Simulation summary

| compound | space group | method | calculated band gap [eV] |
|---|---|---|---|
| MoRu2Si | P4/mmm | HSE06 hybrid DFT | 0.00 |